Computed values

When the reaction MoH2Cp2* → MoH2(cyclo[CCHCHCHCH])(Cp)* + H* on Mo(111) is calculated with harmonic transition-state theory on rev-vdW-DF2 (remark: this method missed its lab check on barriers; it probably has a faster way to split; only an estimate, as no saddle converged; further bonds break past the saddle), the log10 of the reaction probability per collision from the gas (300 °C) is 0.0. When the reaction Rh(cod)(Cp)* → Rh(Cp)* + cod* on Rh(211) precovered with 7.9 O per nm² (1.78 nm² cell, cod: 1,5-cyclooctadiene) is calculated with harmonic transition-state theory on rev-vdW-DF2 (remark: this method missed its lab check on clean surfaces' barriers; DFT didn't follow the whole path; may be too fast, as any rise to the separated fragments isn't counted), the log10 of the reaction probability per collision from the gas (300 °C, if the layer doesn't block it) is -4.5.